crystal	space group	system	functional	remark	result
3C-CSi	-	point defect Al_Si, total spin moment of 1 μB in the 0 charge state and 0 μB in the -1 charge state	HSE06 hybrid DFT	-	configuration coordinate displacement ΔQ for the 0/-1 transition 0.61 amu^½ Å; peak atomic displacement for the 0/-1 charge-state pair 0.06 angstrom
bixbyite In2O3	Ia-3, #206	point defect Re_In, on In bonded to 6 O at 2.19 Å on average, magnetization 0 μB per cell at charge +4 and 1 μB per cell at charge +3	HISS	-	configuration coordinate displacement ΔQ for the +4/+3 transition 1.83 amu^½ Å; peak atomic displacement for the +4/+3 charge-state pair 0.10 angstrom
HfZrO4	Pc	C on O's site next to interstitial H, on the O site with 2 Hf + 2 Zr neighbours at a mean 2.19 Å, net spin 1 μB at charge -2 and 0 μB at charge -3, in a metastable form at charge -2	DD-r2SCAN	one charge is never the lowest (negative U)	configuration coordinate displacement ΔQ for the -2/-3 transition 2.37 amu^½ Å; peak atomic displacement for the -2/-3 charge-state pair 0.11 angstrom
diamond cubic Si	-	(C_i–Pt_Si) defect complex, net magnetization 0 μB (q = 0), 1 μB (q = -1), metastable geometry for q = 0	HSE06 hybrid DFT	the same atoms are lower as another defect	configuration coordinate displacement ΔQ for the 0/-1 transition 3.71 amu^½ Å; peak atomic displacement for the 0/-1 charge-state pair 0.23 angstrom